WNF in P3; DFT-r2SCAN; E_hull (compound itself excluded from the hull): 28 meV/atom
InS4Ti2 in Fd-3m; DFT-r2SCAN; ΔHf: -1.30 eV per atom
BaO9S3 in C2; DFT-HSE06; calculated VBM–CBM gap: 4.32 eV
Ag5Au3Si2 in Imma; DFT-r2SCAN; total magnetic moment per atom: 0.00 Bohr magnetons per atom
TiNb5Mn9Sn4Ge in I-4, double counting: fixed, bands: r2scan, kelvin: 600; r²SCAN+DMFT at 600 K with a fixed double counting, paramagnetic; calculated paramagnetic-phase band gap from dynamical mean-field theory: 0.0 eV; DMFT long-time local moment along one axis in the paramagnetic state, maximum over sites: 1.00 Bohr magnetons; largest unscreened (instantaneous) local moment along one axis within DMFT: 2.27 Bohr magnetons
AlK3Sb2 in Ibam; DFT-HSE06; calculated smallest direct band-gap energy Eg,dir: 1.60 eV
Ba3In3Mg2 in Cmcm, (021) facet; DFT-r2SCAN; surface energy σ: 0.54 J/m2
hexagonal iron selenide in P6_3/mmc; r²SCAN+rVV10; maximum on-site magnetic moment: 3.26 Bohr magnetons; μ0M: 0.00 T; absolute spin polarisation at the Fermi level: 0.00 %; E(lowest non-FM order) − E(FM): -169.5 meV per magnetic atom
Al2MgN4Zr in R-3m; DFT-HSE06; calculated smallest direct band-gap energy Eg,dir: 3.09 eV; calculated band gap in the presence of spin-orbit coupling: 2.71 eV
K3Mo4Na2Nb4O24Sr3 in P-43m; PBEsol+DMFT at 600 K, paramagnetic; correlation-induced mass enhancement calculated with DMFT: 1.50; γ per formula unit (DMFT): 44.8 mJ/(mol K²); largest unscreened (instantaneous) local moment along one axis within DMFT: 1.73 Bohr magnetons; DMFT long-time local moment along one axis in the paramagnetic state, maximum over sites: 0.50 Bohr magnetons; calculated paramagnetic-phase band gap from dynamical mean-field theory: 0.0 eV
CuGaMg2S4 in I-4, (112) facet; DFT-r2SCAN; surface energy σ: 0.72 J/m2
GaMnNi in I4mm; DFT-r2SCAN; maximum on-site magnetic moment: 3.78 Bohr magnetons; μ0M: 1.29 T; absolute spin polarisation at the Fermi level: 13 %; E(lowest non-FM order) − E(FM): 8 meV per magnetic atom
Th2Fe9Si in P3m1; DFT-r2SCAN; K0: 128 GPa
vanadium arsenide (VAs) in P6_3/mmc; r²SCAN+rVV10; crystallographic density Dx: 6.47 g/cm^3; E_hull (compound itself excluded from the hull): -81 meV/atom; cohesive energy (E_coh): 4.67 eV per atom; DOS at the Fermi level: 0.31 per eV per atom [experimental value: VAs (Pnma): density = 6.28 g/cm³]
CsRb2Ag3Bi2 in R-3m; DFT-r2SCAN; crystallographic density Dx: 6.05 g/cm^3; E_hull (compound itself excluded from the hull): -11 meV/atom; cohesive energy (E_coh): 2.26 eV per atom
MgMnN2 in I-42d; DFT-r2SCAN; ΔHf: -0.60 eV per atom